Simulation summary

## tetragonal CaLa2Si2 [P4/mbm], neutral V_Si, periodic cell with 30 atoms
LDA results
density of states within about 0.4 eV of the Fermi level: 0.593 states/eV per atom